Simulation summary

## EuFe2P2 (I4/mmm, tetragonal), (1 0 1) face, thickness t = 3.5 Å
HSE06 results
mean density of states in a window of roughly ±0.2 eV centred on EF: 0.177 states/eV per atom
spin polarization near the Fermi level: 44.27 %
maximum atom-resolved spin moment: 6.910 μB

## ScAl2Si2 (P-3m1, trigonal), (0001) face, thickness t = 18.5 Å
EV93 results
mean density of states in a window of roughly ±0.2 eV centred on EF: 0.427 states/eV per atom

## Zr5NiZn4 (P4/mmm, tetragonal)
LDA results
mean density of states in a window of roughly ±0.2 eV centred on EF: 0.790 states/eV per atom

## CoAgAl2 (I-4m2, tetragonal)
r2SCAN results
mean density of states in a window of roughly ±0.2 eV centred on EF: 0.372 states/eV per atom
Fermi-surface average of vF: 5.161 10⁵ m/s

## Ta5Mo2, (001) film, about 14 Å thick ({310} on the underlying cubic axes), with Nb for the outermost Ta
r2SCAN results
mean density of states in a window of roughly ±0.2 eV centred on EF: 0.836 states/eV per atom

## BaAg2Al (P63/mmc, hexagonal), (10-10) face, thickness t = 7.9 Å
HSE03+SOC results
remark: doubtful
mean density of states in a window of roughly ±0.2 eV centred on EF: 0.666 states/eV per atom

## ZrReS4 (C2/m, monoclinic), free-standing 2D crystal, 3L
BEEF-vdW results
mean density of states in a window of roughly ±0.2 eV centred on EF: 0.397 states/eV per atom

## Zr3Ir2PdAl3 (P-62m, hexagonal), (10-10) face, thickness t = 12.3 Å
r2SCAN+SOC results
mean density of states in a window of roughly ±0.2 eV centred on EF: 0.610 states/eV per atom